non-crystalline In-Zn oxide of metal composition In:Zn = 1:3, O atom (neighbours In at 2.08 Å (which has 5 O), Zn at 2.12 Å (5 O), Zn at 2.15 Å (4 O), In at 2.21 Å (5 O); 2.87 Å from the defect) at an O vacancy (charge +2; the missing O was bonded to 2 In and 2 Zn; nearest metals In at 1.6 Å, Zn at 2.8 Å, In at 2.8 Å, Zn at 3.2 Å and Zn at 3.2 Å), broadened by 1 eV, energy scale aligned to the experimental peak of ZnO; LAK with a full core hole on r2SCAN geometries (remark: such values missed their lab check; a learned potential made the glass; includes a lasting rearrangement of the glass); onset of the O K-edge absorption (where the cross-section reaches 0.25 Mb) 531.12 eV; centroid of the O K-edge absorption (over 528 to 548 eV) 538.09 eV; peak energy of the O K-edge absorption (1st of 3 peaks) 532.6 eV; peak energy of the O K-edge absorption (2nd of 3 peaks) 534.8 eV; peak energy of the O K-edge absorption (3rd of 3 peaks) 538.2 eV
amorphous InGaZnO$_4$, O atom (neighbours Ga at 1.91 Å (which has 4 O), Ga at 1.96 Å (5 O), Ga at 1.97 Å (3 O), In at 2.47 Å (6 O); 3.25 Å from the defect) at an O vacancy (charge 0; the missing O was bonded to 1 Ga and 3 Zn; nearest metals Ga at 1.5 Å, Zn at 1.5 Å, Zn at 2.6 Å, Zn at 2.7 Å and Ga at 3.6 Å), broadened by 1 eV, energy scale aligned to the experimental peak of ZnO; r2SCAN with half a core hole (remark: such values missed their lab check; a learned potential made the glass); onset of the O K-edge absorption (where the cross-section reaches 0.25 Mb) 532.55 eV; centroid of the O K-edge absorption (over 528 to 548 eV) 539.17 eV; peak energy of the O K-edge absorption (1st of 3 peaks) 534.9 eV; peak energy of the O K-edge absorption (2nd of 3 peaks) 537.3 eV; peak energy of the O K-edge absorption (3rd of 3 peaks) 539.1 eV
amorphous mixed oxide of indium, gallium and zinc in the atomic proportions 3:1:2, O atom (of a hydroxyl; neighbours Zn at 1.99 Å (which has 5 O), In at 2.21 Å (6 O), In at 2.45 Å (6 O); H at 0.967 Å; 0.97 Å from the defect) at interstitial H (charge +1; as a hydroxyl; nearest metals Zn at 2.5 Å, Ga at 2.5 Å, In at 2.6 Å, In at 2.8 Å and In at 2.9 Å), broadened by 1 eV, energy scale aligned to the experimental peak of ZnO; LAK with a full core hole on r2SCAN geometries (remark: such values missed their lab check; a learned potential made the glass); onset of the O K-edge absorption (where the cross-section reaches 0.25 Mb) 533.53 eV; centroid of the O K-edge absorption (over 528 to 548 eV) 539.32 eV; peak energy of the O K-edge absorption (1st of 2 peaks) 535.6 eV; peak energy of the O K-edge absorption (2nd of 2 peaks) 538.7 eV
non-crystalline In-Zn oxide of metal composition In:Zn = 1:1, O atom (neighbours Zn at 1.90 Å (which has 4 O), In at 2.23 Å (6 O), In at 2.31 Å (5 O), In at 2.32 Å (6 O)), quenched structure 4, no defects, broadening of 1 eV, energy axis shifted so the ZnO peak matches experiment; r2SCAN with half a core hole (remark: such values missed their lab check; a learned potential made the glass); onset of the O K-edge absorption (where the cross-section reaches 0.25 Mb) 531.03 eV; centroid of the O K-edge absorption (over 528 to 548 eV) 538.28 eV; peak energy of the O K-edge absorption (1st of 3 peaks) 534.4 eV; peak energy of the O K-edge absorption (2nd of 3 peaks) 537.5 eV; peak energy of the O K-edge absorption (3rd of 3 peaks) 538.9 eV
amorphous mixed oxide of indium, gallium and zinc in the atomic proportions 3:1:1, O atom (of a hydroxyl; neighbours Zn at 2.11 Å (which has 4 O), In at 2.26 Å (6 O), In at 2.28 Å (5 O); H at 0.977 Å; 0.98 Å from the defect) at interstitial H (charge +1; as a hydroxyl; nearest metals In at 2.6 Å, In at 2.7 Å, Zn at 2.9 Å, In at 2.9 Å and In at 3.1 Å), broadened by 1 eV, energy scale aligned to the experimental peak of ZnO; r2SCAN with half a core hole (remark: such values missed their lab check; a learned potential made the glass); onset of the O K-edge absorption (where the cross-section reaches 0.25 Mb) 533.42 eV; centroid of the O K-edge absorption (over 528 to 548 eV) 539.88 eV; peak energy of the O K-edge absorption (1st of 2 peaks) 535.2 eV; peak energy of the O K-edge absorption (2nd of 2 peaks) 538.8 eV
amorphous In-Ga-Zn oxide (In:Ga:Zn = 1:3:2), O atom (neighbours Ga at 1.82 Å (which has 4 O), Zn at 1.98 Å (5 O), In at 2.05 Å (5 O)), defect-free, quenched sample 3, 1 eV broadening, energy scale calibrated to ZnO's measured peak; r2SCAN with half a core hole (remark: such values missed their lab check; a learned potential made the glass); onset of the O K-edge absorption (where the cross-section reaches 0.25 Mb) 532.04 eV; centroid of the O K-edge absorption (over 528 to 548 eV) 538.92 eV; peak energy of the O K-edge absorption (1st of 4 peaks) 535.6 eV; peak energy of the O K-edge absorption (2nd of 4 peaks) 537.6 eV; peak energy of the O K-edge absorption (3rd of 4 peaks) 543.1 eV; peak energy of the O K-edge absorption (4th of 4 peaks) 546.7 eV
amorphous In-Ga-Zn oxide (In:Ga:Zn = 1:2:1), O atom (neighbours Zn at 1.87 Å (which has 3 O), Ga at 1.88 Å (5 O), Zn at 2.09 Å (4 O), In at 2.36 Å (6 O); 2.41 Å from the defect) at an O vacancy (charge +2; the missing O was bonded to 1 Ga and 3 Zn; nearest metals Zn at 2.2 Å, Zn at 2.4 Å, Ga at 2.7 Å, Zn at 2.9 Å and In at 3.5 Å), 1 eV broadening, energy scale calibrated to ZnO's measured peak; r2SCAN with half a core hole (remark: such values missed their lab check; a learned potential made the glass); onset of the O K-edge absorption (where the cross-section reaches 0.25 Mb) 532.34 eV; centroid of the O K-edge absorption (over 528 to 548 eV) 539.16 eV; peak energy of the O K-edge absorption (1st of 3 peaks) 535.5 eV; peak energy of the O K-edge absorption (2nd of 3 peaks) 539.6 eV; peak energy of the O K-edge absorption (3rd of 3 peaks) 543.3 eV
amorphous mixed oxide of indium, gallium and zinc in the atomic proportions 10:1:1, O atom (neighbours Zn at 1.93 Å (which has 4 O), In at 2.01 Å (4 O), In at 2.08 Å (6 O)), quenched structure 4, no defects, broadening of 1 eV, energy axis shifted so the ZnO peak matches experiment; LAK with a full core hole on r2SCAN geometries (remark: such values missed their lab check; a learned potential made the glass); onset of the O K-edge absorption (where the cross-section reaches 0.25 Mb) 531.18 eV; centroid of the O K-edge absorption (over 528 to 548 eV) 538.44 eV; peak energy of the O K-edge absorption (1st of 3 peaks) 534.1 eV; peak energy of the O K-edge absorption (2nd of 3 peaks) 538.1 eV; peak energy of the O K-edge absorption (3rd of 3 peaks) 542.6 eV
amorphous mixed oxide of indium, gallium and zinc in the atomic proportions 5:1:3, O atom (neighbours Ga at 1.84 Å (which has 4 O), In at 2.18 Å (6 O), In at 2.20 Å (6 O), Zn at 2.21 Å (4 O)), quenched structure 1, no defects, broadening of 1 eV, energy axis shifted so the ZnO peak matches experiment; r2SCAN with half a core hole (remark: such values missed their lab check; a learned potential made the glass); onset of the O K-edge absorption (where the cross-section reaches 0.25 Mb) 532.35 eV; centroid of the O K-edge absorption (over 528 to 548 eV) 538.60 eV; peak energy of the O K-edge absorption (1st of 2 peaks) 534.7 eV; peak energy of the O K-edge absorption (2nd of 2 peaks) 539.5 eV
amorphous In-Ga-Zn oxide (In:Ga:Zn = 5:1:6), O atom (neighbours Zn at 1.96 Å (which has 4 O), Zn at 2.02 Å (4 O), In at 2.09 Å (4 O), Zn at 2.10 Å (4 O); 2.3 Å from the defect) at an O vacancy (charge 0; the missing O was bonded to 2 In and 2 Zn; nearest metals Zn at 2.1 Å, In at 2.3 Å, Zn at 2.3 Å, In at 2.5 Å and Zn at 2.9 Å), 1 eV broadening, energy scale calibrated to ZnO's measured peak; LAK with a full core hole on r2SCAN geometries (remark: such values missed their lab check; a learned potential made the glass; it may ionize in a larger cell); onset of the O K-edge absorption (where the cross-section reaches 0.25 Mb) 531.17 eV; centroid of the O K-edge absorption (over 528 to 548 eV) 538.44 eV; peak energy of the O K-edge absorption (1st of 3 peaks) 534.2 eV; peak energy of the O K-edge absorption (2nd of 3 peaks) 538.0 eV; peak energy of the O K-edge absorption (3rd of 3 peaks) 541.1 eV
amorphous mixed oxide of indium, gallium and zinc in the atomic proportions 1:3:6, O atom (of a hydroxyl; neighbours Zn at 2.04 Å (which has 5 O), Zn at 2.09 Å (4 O), In at 2.15 Å (6 O); H at 1.028 Å; 1.03 Å from the defect) at interstitial H (charge +1; as a hydroxyl; nearest metals Zn at 2.5 Å, Zn at 2.7 Å, In at 2.7 Å, Zn at 2.7 Å and Ga at 2.8 Å), broadened by 1 eV, energy scale aligned to the experimental peak of ZnO; r2SCAN with half a core hole (remark: such values missed their lab check; a learned potential made the glass; includes a lasting rearrangement of the glass); onset of the O K-edge absorption (where the cross-section reaches 0.25 Mb) 532.99 eV; centroid of the O K-edge absorption (over 528 to 548 eV) 540.35 eV; peak energy of the O K-edge absorption (1st of 2 peaks) 540.1 eV; peak energy of the O K-edge absorption (2nd of 2 peaks) 541.8 eV
amorphous mixed oxide of indium, gallium and zinc in the atomic proportions 1:1:4, O atom (neighbours Zn at 1.95 Å (which has 4 O), Zn at 2.09 Å (4 O), Zn at 2.12 Å (5 O), In at 2.13 Å (5 O)), quenched structure 1, no defects, broadening of 1 eV, energy axis shifted so the ZnO peak matches experiment; LAK with a full core hole on r2SCAN geometries (remark: such values missed their lab check; a learned potential made the glass); onset of the O K-edge absorption (where the cross-section reaches 0.25 Mb) 531.50 eV; centroid of the O K-edge absorption (over 528 to 548 eV) 538.17 eV; peak energy of the O K-edge absorption (1st of 2 peaks) 537.0 eV; peak energy of the O K-edge absorption (2nd of 2 peaks) 545.0 eV
non-crystalline In-Ga oxide of metal composition In:Ga = 3:1, O atom (neighbours Ga at 1.83 Å (which has 4 O), In at 2.11 Å (5 O), In at 2.19 Å (6 O)), quenched structure 1, no defects, broadening of 1 eV, energy axis shifted so the ZnO peak matches experiment; LAK with a full core hole on r2SCAN geometries (remark: such values missed their lab check; a learned potential made the glass); onset of the O K-edge absorption (where the cross-section reaches 0.25 Mb) 532.01 eV; centroid of the O K-edge absorption (over 528 to 548 eV) 538.30 eV; peak energy of the O K-edge absorption (1st of 2 peaks) 533.6 eV; peak energy of the O K-edge absorption (2nd of 2 peaks) 539.0 eV
amorphous mixed oxide of indium, gallium and zinc in the atomic proportions 2:1:1, O atom (of a hydroxyl; neighbours Ga at 1.89 Å (which has 4 O), Zn at 2.04 Å (5 O); H at 1.005 Å; 1.0 Å from the defect) at interstitial H (charge +1; as a hydroxyl; nearest metals Zn at 2.3 Å, Ga at 2.4 Å, Zn at 2.9 Å, Zn at 3.0 Å and In at 3.0 Å), broadened by 1 eV, energy scale aligned to the experimental peak of ZnO; r2SCAN with a full core hole (remark: such values missed their lab check; a learned potential made the glass; the structure isn't a minimum in HSE06); onset of the O K-edge absorption (where the cross-section reaches 0.25 Mb) 533.54 eV; centroid of the O K-edge absorption (over 528 to 548 eV) 539.66 eV; peak energy of the O K-edge absorption (1st of 4 peaks) 535.6 eV; peak energy of the O K-edge absorption (2nd of 4 peaks) 538.4 eV; peak energy of the O K-edge absorption (3rd of 4 peaks) 540.0 eV; peak energy of the O K-edge absorption (4th of 4 peaks) 546.5 eV
amorphous In-Ga oxide (In:Ga = 1:1), O atom (neighbours Ga at 1.88 Å (which has 5 O), Ga at 2.02 Å (5 O), In at 2.20 Å (6 O), In at 2.23 Å (5 O)), defect-free, quenched sample 2, 1 eV broadening, energy scale calibrated to ZnO's measured peak; r2SCAN with a full core hole (remark: such values missed their lab check; a learned potential made the glass); onset of the O K-edge absorption (where the cross-section reaches 0.25 Mb) 532.53 eV; centroid of the O K-edge absorption (over 528 to 548 eV) 538.59 eV; peak energy of the O K-edge absorption (1st of 3 peaks) 534.8 eV; peak energy of the O K-edge absorption (2nd of 3 peaks) 537.5 eV; peak energy of the O K-edge absorption (3rd of 3 peaks) 539.6 eV
amorphous mixed oxide of indium, gallium and zinc in the atomic proportions 4:2:3, O atom (neighbours Zn at 1.94 Å (which has 4 O), Ga at 2.06 Å (5 O), Zn at 2.12 Å (5 O), In at 2.30 Å (5 O); 3.25 Å from the defect) at an O vacancy (charge 0; the missing O was bonded to 3 In and 1 Zn; nearest metals In at 1.8 Å, Zn at 1.8 Å, In at 2.5 Å, In at 3.1 Å and Zn at 3.6 Å), broadened by 1 eV, energy scale aligned to the experimental peak of ZnO; LAK with a full core hole on r2SCAN geometries (remark: such values missed their lab check; a learned potential made the glass); onset of the O K-edge absorption (where the cross-section reaches 0.25 Mb) 531.36 eV; centroid of the O K-edge absorption (over 528 to 548 eV) 538.40 eV; peak energy of the O K-edge absorption (1st of 2 peaks) 534.2 eV; peak energy of the O K-edge absorption (2nd of 2 peaks) 541.9 eV
amorphous Ga$_2$O$_3$, O atom (neighbours Ga at 1.89 Å (which has 5 O), Ga at 1.90 Å (4 O), Ga at 1.93 Å (4 O); 3.84 Å from the defect) at an O vacancy (charge +2; the missing O was bonded to 3 Ga; nearest metals Ga at 1.7 Å, Ga at 2.0 Å, Ga at 2.0 Å, Ga at 3.0 Å and Ga at 3.5 Å), broadened by 1 eV, energy scale aligned to the experimental peak of ZnO; r2SCAN with a full core hole (remark: such values missed their lab check; a learned potential made the glass; includes a lasting rearrangement of the glass); onset of the O K-edge absorption (where the cross-section reaches 0.25 Mb) 533.01 eV; centroid of the O K-edge absorption (over 528 to 548 eV) 538.64 eV; peak energy of the O K-edge absorption (1st of 3 peaks) 534.8 eV; peak energy of the O K-edge absorption (2nd of 3 peaks) 539.2 eV; peak energy of the O K-edge absorption (3rd of 3 peaks) 543.4 eV
amorphous mixed oxide of indium, gallium and zinc in the atomic proportions 4:1:1, O atom (neighbours Ga at 1.81 Å (which has 4 O), In at 2.18 Å (6 O), In at 2.20 Å (5 O); 2.52 Å from the defect) at an O vacancy (charge +2; the missing O was bonded to 3 In and 1 Ga; nearest metals In at 2.2 Å, Ga at 2.2 Å, In at 2.4 Å, In at 2.7 Å and Zn at 3.0 Å), broadened by 1 eV, energy scale aligned to the experimental peak of ZnO; LAK with a full core hole on r2SCAN geometries (remark: such values missed their lab check; a learned potential made the glass; includes a lasting rearrangement of the glass); onset of the O K-edge absorption (where the cross-section reaches 0.25 Mb) 531.35 eV; centroid of the O K-edge absorption (over 528 to 548 eV) 538.17 eV; peak energy of the O K-edge absorption (1st of 3 peaks) 533.1 eV; peak energy of the O K-edge absorption (2nd of 3 peaks) 538.9 eV; peak energy of the O K-edge absorption (3rd of 3 peaks) 546.2 eV